Computed values

Calculations on CuAgF3 (Pnma, No. 62) with MGGAC yield a magnetic moment per atom of 0.20 μB per atom.
Calculations on a (0001) film of Nb4W3 (about 13 Å thick ({111} on the underlying cubic axes), with V for the outermost W) with mBEEF (remark: doubtful: the result may owe much to the strain of another method's geometry) yield a magnetic moment per atom of 0.25 μB per atom.